Calculated properties

NbZnGa (100) surface (P4/nmm), 9.2 Å thick film by optB88-vdW → work function Φ 4.17 eV
InAlSe2 (010) surface (P-1), 10.1 Å thick film by HSE06 → E_vac − E_CBM 3.77 eV
Zn8S3Se3Te2 (P3m1), As_Te (site 1 of 2), 1 in every 6 substituted by PBEsol (remark: doubtful) → net spin magnetic moment per cell 0.158 μB, maximum site-projected spin moment 0.031 μB
LaCuO3 (Pbcm) by SevenNet-0 (machine-learned potential) → polycrystalline shear modulus in the Voigt-Reuss-Hill approximation 41.90 GPa, Hill Young's modulus E_H 111.4 GPa, Poisson's ratio from the Hill-averaged bulk and shear moduli 0.329, longitudinal wave velocity of the polycrystalline aggregate 5.291 km s⁻¹, transverse wave speed c_T in a polycrystalline solid 2.669 km s⁻¹, elastic-constant Debye temperature T_D 368.4 K
Sr2Bi2O5 (P21/m), Zr substituting for Bi (site 1 of 2), 1 in 8 by r2SCAN (remark: doubtful) → net spin magnetic moment per cell 0.334 μB, maximum site-projected spin moment 0.009 μB
Rb2ScAgF6 (Fm-3m), neutral Ag-on-Rb antisite, 30-atom cell, from the pure elements by PBEsol (remark: doubtful: the cell's symmetry or starting geometry may have kept it from a lower structure) → ΔE_f 5.01 eV
Ti5Ge3 (P-31m), Bi_Ge, 1 in every 18 substituted by AM05 (remark: doubtful: it includes the strain energy of another functional's geometry) → ΔE_sub 1.93 eV
Ti6GaSi (P-6m2), Al_Si, 1 in every 6 substituted by HSE06 → ΔE_sub 0.71 eV
Mg4PdAu2 (R-3m) by HSE06 → average DOS within approximately ±0.2 eV of the Fermi level 0.282 states/eV per atom
LiBC (P-6m2) by HSE06 → elastic stiffness constant C33 211.9 GPa, elastic stiffness constant C44 37.79 GPa, Poisson's ratio from the Hill-averaged bulk and shear moduli 0.194
RuPdGeSi (100) surface (Pmn21), 9.4 Å thick film by HSE12 → theoretical electronic band gap 0.00 eV
Y3C2 (R-3m), (11-20) surface, 7.2 Å film by PBEsol → surface energy per unit area 1.46 J/m2